An O atom (neighbours Ga at 1.82 Å (which has 4 O), Zn at 1.99 Å (5 O), In at 2.09 Å (5 O); 2.48 Å from the defect) at an O vacancy holding one H (charge +1; as H on metal; the missing O was bonded to 1 In and 2 Ga; nearest metals Ga at 1.7 Å, In at 2.2 Å, Ga at 2.5 Å, Zn at 3.0 Å and Ga at 3.5 Å) in amorphous InGaZnO4 with a low mass density of 5.53 g cm⁻³ was studied in HSE06 ΔSCF on r2SCAN geometries (remark: not checked against measurements; a learned potential made the glass; without the cell's charged background, about 0.2 eV higher per unit of positive charge), where its EB(O 1s) − ⟨EB(O 1s, defect-free film)⟩ equals 0.26 eV.